DFT results

Crystal, Space group, Theory, Result
monoclinic AgCu3La3, #12, r2SCAN, electron occupation of the 5d subshell per lanthanum atom 2.3; band center ε_5d − EF of occupied La states -1.71 eV; electron occupation of the 4f subshell per lanthanum atom 0.1; band center ε_4f − EF of occupied La states -1.59 eV; electron occupation of the 3d subshell per copper atom 9.7; band center ε_3d − EF of occupied Cu states -3.06 eV
cubic antiperovskite Sr3SbN, -, r²SCAN+rVV10, energy separation between the two highest valence bands 0.00 eV
triclinic Hg2SbF5, #1, r²SCAN+rVV10, electron effective mass along an axis tilted 17 degrees from [110] 0.86 m0; electron effective mass along an axis tilted 19 degrees from [1−10] 1.8 m0; electron effective mass at 11° from c* 2.0 m0
Cd4ZnTe5, R3m, r²SCAN+rVV10, mean Bader charge on cadmium atoms 0.60 e; mean Bader charge on zinc atoms 0.63 e; mean Bader charge on tellurium atoms -0.61 e
tetragonal Ga3Ni12Nb, #123, r2SCAN, electron occupation of the 4d subshell per niobium atom 4.4; band center ε_4d − EF of occupied Nb states -3.58 eV; electron occupation of the 3d subshell per nickel atom 8.8; band center ε_3d − EF of occupied Ni states -2.01 eV; electron occupation of the 4s subshell per gallium atom 1.3; band center ε_4s − EF of occupied Ga states -7.44 eV
rhombohedral InCu3Y4, #166, r2SCAN, ΔEf -0.30 eV/atom
triclinic CoC2O4·4H2O, #2, r²SCAN+U+rVV10, shear elastic modulus 12.2 GPa; tensile modulus 31.6 GPa; Poisson's ratio ν 0.29; density 2.17 g/cm³; incompressibility K 18.2 GPa; elastic anisotropy index Aᵁ 5.1
orthorhombic Ni2Zr, #63, r2SCAN, electron occupation of the 4d subshell per zirconium atom 3.2; band center ε_4d − EF of occupied Zr states -2.59 eV; electron occupation of the 3d subshell per nickel atom 8.8; band center ε_3d − EF of occupied Ni states -2.21 eV